DFT results

the β-silicon nitride (0001) surface (5.9 Å film) was studied in r²SCAN, where its ionization potential (IP) equals 6.39 eV.
A 2D slab of Sb4 Se3 Te3 (Cm) (2 layers) was studied in r2SCAN+D3(BJ) (remark: doubtful), where its ionization potential (IP) equals 5.15 eV.
Within rVV10, a 2D slab of silicon phosphide (C2/m) (3 layers) is found to have an ionization potential (IP) of 5.32 eV.
Within GGA-PBE, the (10-10) surface of Sn2PbS3 (P-3m1) (3.6 Å film) is found to have an ionization potential (IP) of 4.60 eV.
the Pb1 Se1 Sn1 Te1 (11-20) surface (R3m) (8.8 Å film) was studied in r²SCAN, where its ionization potential (IP) equals 4.70 eV.
A 2D slab of GST124 (R3m) (1 layer) was studied in r2SCAN+rVV10 (remark: doubtful), where its ionization potential (IP) equals 4.65 eV.
Within WC, the CuPt-ordered Ga2AsSb (11-20) surface (8.5 Å film) is found to have an ionization potential (IP) of 4.67 eV.
Within LDA, a (110)-cut slab of titania (about 13 Å thick) is found to have an ionization potential (IP) of 7.71 eV.